{"formula": "β-gallium oxide", "sg": "C2/m, monoclinic", "case": "chlorine on the oxygen site complexed with lithium on the gallium site (ClO–LiGa), charge +1, spin 1, on the Ga site with 4 O at a mean 1.84 Å and the O site with 3 Ga at a mean 1.91 Å, about Cs symmetry, nucleus: Ga with 6 O at 1.93 to 2.07 Å, 1.99 Å from the atom with the most spin, mean of 2 alike", "xc": "r²SCAN on HSE06 geometries", "⁶⁹Ga quadrupolar coupling constant CQ [MHz]": 11.5, "Voronoi spin population of the atom [electrons]": -0.006}
{"formula": "alpha-gallium nitride", "case": "iron on the gallium site complexed with phosphorus on the nitrogen site (FeGa–PN), charge 0, spin 5/2, about C3v symmetry, nucleus: Ga with 4 N at 1.94 to 1.96 Å, 4.8 Å from the atom with the most spin", "xc": "PBEsol on HSE06 geometries", "⁶⁹Ga quadrupolar coupling constant CQ [MHz]": 3.92, "Voronoi spin population of the atom [electrons]": 0.005}
{"formula": "IGZO", "sg": "P2/m, monoclinic", "case": "nitrogen interstitial (N_i), Ga and Zn ordered in rows, charge 0, spin 1/2, about Cs symmetry, nucleus: Ga with 1 N at 1.91 Å and 4 O at 1.93 to 1.94 Å, 1.91 Å from the atom with the most spin", "xc": "PBEsol on HSE06 geometries", "⁶⁹Ga quadrupolar coupling constant CQ [MHz]": -34.2, "Voronoi spin population of the atom [electrons]": 0.003}
{"formula": "wurtzite aluminum nitride", "case": "gallium on the aluminum site complexed with hafnium on the aluminum site (GaAl–HfAl), charge 0, spin 1/2, about C1 symmetry, nucleus: Ga with 4 N at 1.93 to 1.95 Å, part of the defect, 3.14 Å from the atom with the most spin", "xc": "r²SCAN on HSE06 geometries", "⁶⁹Ga quadrupolar coupling constant CQ [MHz]": 6.32, "Voronoi spin population of the atom [electrons]": 0.007}